DFT-HSE06 gives Fe2InI8 (Cm) a theoretical band gap of 1.4 eV.
DFT-r2SCAN gives K2Cd(SeO4)2·2H2O (P-1) a ∂Eg/∂p of 63.0 meV/GPa, a theoretical band gap volume deformation potential of -2.03 eV, a theoretical V(∂Eg^dir/∂V) of -2.55 eV and an incompressibility K of 32.2 GPa.
r2SCAN+rVV10 predicts that orthorhombic Ba3SiI2 (Fddd, orthorhombic) has an incompressibility of 22 GPa.
DFT-r2SCAN predicts that monoclinic Er(IO3)3 (P21/c, monoclinic) has a me* (3° from a*) of 1.9 m0, a b-axis electron effective mass of 2.5 m0 and a conduction-band effective mass at 3° from the c axis of 3.1 m0.
r2SCAN shifted to the HSE06 gap predicts that orthorhombic Cu2ZnSiSe2S2 (Fmm2, orthorhombic) has a refractive index n (λ → ∞) of 2.62, an electronic contribution to the dielectric constant of 6.85, a refractive index at 589 nm of 2.87, a birefringence in the long-wavelength limit of 0.120, a birefringence (λ = 589 nm) of 0.128 and a lowest photon energy with direct absorption coefficient α_dir ≥ 1 μm⁻¹ of 2.08 eV.
DFT-r2SCAN predicts that hexagonal LaHSe (P63/mmc, hexagonal) has a La 5d orbital occupancy per atom of 1.9, a La 4f orbital occupancy per atom of 0.2, a VBM-referenced center of mass of the occupied La 4f partial DOS of -0.82 eV, a H 1s orbital occupancy per atom of 1.1, a VBM-referenced center of mass of the occupied H 1s partial DOS of -1.63 eV and a Se 4p orbital occupancy per atom of 4.6.
DFT-r2SCAN gives monoclinic Pd2O2F3 (C2/c, monoclinic) an average Bader volume of Pd of 11.4 Å3, an average Bader volume of O of 10.7 Å3 and an average Bader volume of F of 11.8 Å3.
DFT-HSE06 gives triclinic Ag2F5 (P-1, triclinic) a theoretical minimum vertical gap between the valence and conduction bands of 1.89 eV.
r2SCAN+rVV10 predicts that orthorhombic Cs2PdICl3 (Amm2, orthorhombic) has an electron effective mass along the c axis of 0.60 m0, a b-axis electron effective mass of 0.90 m0 and an electron effective mass along a of 22 m0.
DFT-r2SCAN gives tetragonal Pt9InGa2 (P4/mmm, tetragonal) a NN Pt–Ga separation of 2.74 Å, a nearest-neighbour Pt–Pt distance of 2.75 Å and a NN Pt–In separation of 2.79 Å.
DFT-r2SCAN predicts that hexagonal LaY3 (P-6m2, hexagonal) has an ε1 at 633 nm of -4.4 and an imaginary permittivity ε″ at 633 nm of 23.
DFT-r2SCAN gives cubic CaPd3Rh4O12 (Im-3, cubic) a μ_0M_s of 0.12 T and a P(EF) of -62 %.